Calculated properties

harmonic transition-state theory on rev-vdW-DF2 predicts that the reaction Mo(CH2CHCHCH2)2* + O* → Mo(CH2CHCHCH2)* + CH2CHCH(CH2)O* on Mo(110) (remark: this method missed its lab check on barriers; a lower path, on which other bonds change too, may exist; the barrier may be too low, as DFT didn't follow the whole path; the barrier may be far too high, as the path may not begin at the reactant's lowest pose) has a 200 °C forward rate constant per site at unit coverages, log10(k/s⁻¹) of -18.2, a 300 °C forward rate constant per site at unit coverages, log10(k/s⁻¹) of -12.6, a 400 °C forward rate constant per site at unit coverages, log10(k/s⁻¹) of -8.7 and a log10 of the backward rate constant in site⁻¹ s⁻¹ at 300 °C and unit coverages of 4.0.
harmonic transition-state theory on rev-vdW-DF2 predicts that conversion of the ring species cyclo[C(CHCH$_2$)CH(O)CHCHCHCH]* to cyclo[C(CHCH)CH(O)CHCHCHCH]* with release of H* onto Ru(10-15) (remark: this method missed its lab check on barriers) has a 200 °C forward rate constant, log10(k/s⁻¹) of 6.3, a 300 °C forward rate constant, log10(k/s⁻¹) of 7.4, a 400 °C forward rate constant, log10(k/s⁻¹) of 8.2 and a log10 of the backward rate constant in site⁻¹ s⁻¹ at 300 °C and unit coverages of 4.4.